Computed values

Compound & Symmetry & Case & Functional & Remark & Result & expt. \\
\hline
Sr$_4$Pd$_8$Bi$_3$Sb & Fmm2, #42 & - & DFT (PBEsol) & - & atomic volume 23.5 Å³ per atom & - \\
FeRuCoNi & Fmmm, #69 & - & DFT-LDA & - & DOS near E$_F$ (about ±0.4 eV) 1.401 states/eV per atom; electron spin polarization in an energy window around E$_F$ -1.95 %; largest single-site spin moment (m$_{max}$) 2.078 Bohr magnetons & - \\
mercury sulfide(100) surface & Pmmn, #59 & 8.4 Å film & sX-LDA & - & calculated E$_g$ 1.43 eV & bulk HgS (α (cinnabar, hexagonal), P3121): band gap 2.0 eV \\
ruthenium(IV) oxide(100) surface & P4$_2$/mnm, #136 & 4.5 Å film & DFT (PBEsol) & - & specific surface energy 1.71 J/m^2 & - \\
NiPtBi2 & P-3m1 & (11-20) surface, 8.5 Å film & N12 & doubtful: it includes the strain energy of another functional's geometry & specific surface energy 0.73 J/m^2 & - \\
Ni$_2$CuAg$_5$Al$_2$ & Pm, #6 & - & MS-B86bl & - & DOS near E$_F$ (about ±0.4 eV) 0.583 states/eV per atom; electron spin polarization in an energy window around E$_F$ -27.47 %; largest single-site spin moment (m$_{max}$) 0.497 Bohr magnetons & - \\
TiVO$_4$ & Pnc2, #30 & - & vdW-DF2 & - & DOS near E$_F$ (about ±0.4 eV) 0.419 states/eV per atom; electron spin polarization in an energy window around E$_F$ 91.93 %; largest single-site spin moment (m$_{max}$) 0.943 Bohr magnetons & - \\
cobalt distannide & I4/mcm, #140 & - & DFT-LDA & - & DOS near E$_F$ (about ±0.4 eV) 0.596 states/eV per atom & - \\
YAgIn$_5$ & P4/mmm, #123 & copper-on-silver substitution ($\mathrm{Cu_{Ag}}$), 1 in 4 & r2SCAN meta-GGA & - & DOS near E$_F$ (about ±0.4 eV) 0.392 states/eV per atom & - \\
ordered Si$_{0.5}$Ge$_{0.5}$C & P$\bar{4}$m2, #115 & - & DFT (PBEsol) & - & atomic volume 11.1 Å³ per atom & - \\
RaMn$_2$O$_3$ & C2/m, #12 & neutral vacancy on the manganese sublattice ($\mathrm{V_{Mn}}$), 36-atom cell & HSE06 hybrid DFT & - & calculated widest gap in the density of states around E$_F$ 2.513 eV; calculated gap between the highest occupied and lowest unoccupied levels 2.513 eV; total magnetic moment per cell 3 Bohr magnetons; largest single-site spin moment (m$_{max}$) 4.264 Bohr magnetons & - \\
Nb$_3$Au$_2$ & I4/mmm, #139 & - & DFT (PBEsol) & - & DOS near E$_F$ (about ±0.4 eV) 0.652 states/eV per atom & - \\
TaMoS$_3$Se & P3m1, #156 & neutral vacancy on the sulfur sublattice ($\mathrm{V_{S}}$) (site 6 of 6), 36-atom cell, from the pure elements & r²SCAN+D3(BJ) & - & E$_f$ 3.08 eV & - \\
HfPdAgAl & F$\bar{4}$3m, #216 & - & r2SCAN meta-GGA & - & lattice parameter a 6.467 angstrom; theoretical density 10.31 g/cm^3; mean NN distance 2.800 angstrom; minimum interatomic distance 2.800 angstrom & - \\
Ba$_2$AuP(11$\bar{2}$0) surface & R3m, #160 & 4.6 Å film & BEEF-vdW & - & calculated minimum vertical band gap 1.079 eV & - \\
RuNi$_8$ & I4/mmm, #139 & - & HSE06 hybrid DFT & - & net spin moment 0.99 μ_B/atom & - \\